First-principles data

Within r²SCAN, orthorhombic erbium iron germanide ErFe4Ge2 (Pnnm) is found to have a PDOS(E_F) of erbium 5d orbitals per eV per atom of Er of 0.38, a PDOS(E_F) of iron 3d orbitals per eV per atom of Fe of 0.50, a PDOS(E_F) of germanium 4s orbitals per eV per atom of Ge of 0.017 and a PDOS(E_F) of germanium 4p orbitals per eV per atom of Ge of 0.24.

Within r²SCAN, tetragonal manganese cobalt zinc carbide MnCo2ZnC (P4/mmm) is found to have a PDOS(E_F) of manganese 3d orbitals per eV per atom of Mn of 0.63, a PDOS(E_F) of cobalt 3d orbitals per eV per atom of Co of 1.01, a PDOS(E_F) of zinc 3d orbitals per eV per atom of Zn of 0.019 and a PDOS(E_F) of carbon 2p orbitals per eV per atom of C of 0.27.

HfTiCo2Ir2Zn2 (P-4m2) was studied in r²SCAN, where its PDOS(E_F) of hafnium 5d orbitals per eV per atom of Hf equals 0.26, its PDOS(E_F) of titanium 3d orbitals per eV per atom of Ti equals 0.36, its PDOS(E_F) of cobalt 3d orbitals per eV per atom of Co equals 0.33, its PDOS(E_F) of iridium 5d orbitals per eV per atom of Ir equals 0.21 and its PDOS(E_F) of zinc 3d orbitals per eV per atom of Zn equals 0.010.

Within r²SCAN, hexagonal niobium vanadium boride Nb2VB6 (P6/mmm) is found to have a PDOS(E_F) of niobium 4d orbitals per eV per atom of Nb of 0.51, a PDOS(E_F) of vanadium 3d orbitals per eV per atom of V of 1.08 and a PDOS(E_F) of boron 2p orbitals per eV per atom of B of 0.074.

tetragonal VRhPd intermetallic (I4mm) was studied in r²SCAN, where its PDOS(E_F) of vanadium 3d orbitals per eV per atom of V equals 1.10, its PDOS(E_F) of rhodium 4d orbitals per eV per atom of Rh equals 0.51 and its PDOS(E_F) of palladium 4d orbitals per eV per atom of Pd equals 0.28.

Within r²SCAN, trigonal V2W3Mo4 intermetallic (P-3m1) is found to have a PDOS(E_F) of vanadium 3d orbitals per eV per atom of V of 0.56, a PDOS(E_F) of tungsten 5d orbitals per eV per atom of W of 0.31 and a PDOS(E_F) of molybdenum 4d orbitals per eV per atom of Mo of 0.36.

Within r²SCAN, Hf3In (I4/mmm) is found to have a PDOS(E_F) of hafnium 5d orbitals per eV per atom of Hf of 0.70, a PDOS(E_F) of indium 5s orbitals per eV per atom of In of 0.038 and a PDOS(E_F) of indium 5p orbitals per eV per atom of In of 0.51.

rhombohedral Cu3SeTe3Ti (R3m) was studied in r²SCAN+rVV10, where its PDOS(E_F) of copper 3d orbitals per eV per atom of Cu equals 0.65, its PDOS(E_F) of titanium 3d orbitals per eV per atom of Ti equals 1.18, its PDOS(E_F) of tellurium 5s orbitals per eV per atom of Te equals 0.005, its PDOS(E_F) of tellurium 5p orbitals per eV per atom of Te equals 1.17 and its PDOS(E_F) of selenium 4p orbitals per eV per atom of Se equals 0.55.

Within r²SCAN+rVV10, monoclinic Ca3MgNi2 intermetallic (C2/m) is found to have a PDOS(E_F) of calcium 3d orbitals per eV per atom of Ca of 0.43 and a PDOS(E_F) of nickel 3d orbitals per eV per atom of Ni of 0.52.

YSc4Rh2 (P21/m) was studied in r²SCAN, where its PDOS(E_F) of yttrium 4d orbitals per eV per atom of Y equals 0.95, its PDOS(E_F) of scandium 3d orbitals per eV per atom of Sc equals 1.04 and its PDOS(E_F) of rhodium 4d orbitals per eV per atom of Rh equals 0.26.

Within r²SCAN, monoclinic yttrium tungsten carbide Y2W2C3 (C2/m) is found to have a PDOS(E_F) of yttrium 4d orbitals per eV per atom of Y of 0.42, a PDOS(E_F) of tungsten 5d orbitals per eV per atom of W of 0.60 and a PDOS(E_F) of carbon 2p orbitals per eV per atom of C of 0.11.

SrNi4Sn2 (I4/mcm) was studied in r²SCAN, where its PDOS(E_F) of strontium 4d orbitals per eV per atom of Sr equals 0.37, its PDOS(E_F) of nickel 3d orbitals per eV per atom of Ni equals 0.72, its PDOS(E_F) of tin 5s orbitals per eV per atom of Sn equals 0.052 and its PDOS(E_F) of tin 5p orbitals per eV per atom of Sn equals 0.44.